First-principles data

interstitial-type O defect near the boundary of non-crystalline SiO2 on non-crystalline InGaZnO4 (3.2 Å into the amorphous InGaZnO4 from interface 2, bonded to 2 In + 1 O at charge +1, bonded to 3 In + 1 Zn at charge -2) was studied in HSE (remark: one site in one model), where its net spin moment (charge state -2) equals 0.00 μB, its length of the O atom's shortest bond, to In (charge state -2) equals 2.085 Å and its intrinsic atomic orbital (IAO) charge of the O atom (charge state -2) equals -0.94 e. Within HSE, O vacancy with added N near the amorphous HfO2/amorphous In2O3 interface (1.3 Å from interface 1 on the amorphous In2O3 side) (remark: one site in one model) is found to have a net spin moment (charge state 0) of 1 μB, a length of the N atom's shortest bond, to In (charge state 0) of 2.125 Å, an intrinsic atomic orbital (IAO) charge of the N atom (charge state 0) of -0.68 e and a largest Hirshfeld spin of one atom, on N (charge state 0) of 0.80 μB.